First-principles data

Compound & Symmetry & Case & Functional & Remark & Result \\
\hline
Ba2MgS3 & Pnma, No. 62 & at T = 300 K & r²SCAN+rVV10 & - & cubic anharmonic force as a percentage of the harmonic force at classical thermal displacements 19; % of heat-carrying phonon scattering from 4ph processes 5; coherence contribution to lattice thermal conductivity in percent 6 \\
tungsten diselenide (WSe2) & P63mc, No. 186 & - & r²SCAN+rVV10 & - & phonon free energy at 50 K 35 meV per atom; phonon free energy at 100 K 32 meV per atom; phonon free energy at 200 K 16 meV per atom; phonon free energy at 298 K -11 meV per atom; phonon free energy at 600 K -136 meV per atom; phonon free energy at 1000 K -360 meV per atom \\
silver metagermanate (Ag2GeO3) & P212121, No. 19 & p-type conduction & HSE06 + spin-orbit coupling & - & maximum PF/τ at room temperature 7.3 ×10¹⁰ W/(m K² s); maximum PF/τ at 600 K 12 ×10¹⁰ W/(m K² s); maximum PF/τ at 900 K 16 ×10¹⁰ W/(m K² s) \\
K2GeSe3 & P-1, No. 2 & - & r²SCAN and r²SCAN+rVV10 & - & static dielectric constant ε0 7.4 \\
Ba3ZnRu2O9 & P-3m1 & at 300 K & r2SCAN & - & median heat-carrier MFP 21 nm; median group velocity vg of the heat carriers 2.9 km s⁻¹; median relaxation time of heat-carrying phonons 6.2 ps \\
CaSi7N10 & Pc, No. 7 & p-type conduction & r²SCAN + spin-orbit coupling & - & maximum PF/τ at room temperature 8.4 ×10¹⁰ W/(m K² s); maximum PF/τ at 600 K 12 ×10¹⁰ W/(m K² s); maximum PF/τ at 900 K 14 ×10¹⁰ W/(m K² s) \\
CaMg2ZnF8 & Cmmm, No. 65 & conduction electrons & r²SCAN + spin-orbit coupling & - & maximum PF/τ at room temperature 3.1 ×10¹⁰ W/(m K² s); maximum PF/τ at 600 K 8.7 ×10¹⁰ W/(m K² s); maximum PF/τ at 900 K 16 ×10¹⁰ W/(m K² s) \\
CuGa(SO4)2 & C2/m, No. 12 & conduction electrons & HSE06 + spin-orbit coupling & - & thermopower at 900 K for a doping level of 1e+18 cm⁻³ -562 uV/K; thermopower at 900 K for a doping level of 1e+19 cm⁻³ -365 uV/K; thermopower at 900 K for a doping level of 1e+20 cm⁻³ -180 uV/K \\
Cs2Cu3HfF12 & R-3m & - & r2SCAN & has imaginary modes & most imaginary phonon frequency -27 cm-1; frequency of the highest phonon mode 600 cm-1; highest zone-centre LO frequency 596 cm-1 \\
Zn2SeS & R3m, No. 160 & - & r2SCAN & signs depend on the cell's orientation & piezoelectric matrix element d15 (strain-charge form) -0.7 pC/N; piezoelectric matrix element d22 (strain-charge form) -0.4 pC/N; piezoelectric matrix element d31 (strain-charge form) -0.3 pC/N; piezoelectric matrix element d33 (strain-charge form) 0.8 pC/N \\
CsSmS2 & P63/mmc & holes & r²SCAN + spin-orbit coupling & - & maximum PF/τ at room temperature 7.6 ×10¹⁰ W/(m K² s); maximum PF/τ at 600 K 21 ×10¹⁰ W/(m K² s); maximum PF/τ at 900 K 37 ×10¹⁰ W/(m K² s) \\
manganese hydrazinium sulfate (Mn(N2H5)2(SO4)2) & P-1, No. 2 & - & r²SCAN+U+rVV10 & - & O a-axis RMS displacement at 298 K 0.129 Å; rms displacement u_rms of O along [010] at T = 298 K 0.128 Å; r.m.s. amplitude of thermal vibration of O along the c-axis at T = 298 K 0.140 Å \\